DFT results

zinc-blende CdTe [F-43m], vacancy of Te, charge 0, atom: Cd with 1 Cd at 2.82 Å and 3 Te at 2.99 to 3.14 Å, 2.0 Å from the defect
functional: HSE06 ΔSCF on r2SCAN geometries
remark: such values missed their lab check, which had only other elements
Cd 3d core-level shift (CLS) referenced to the ideal bulk crystal: -0.27 eV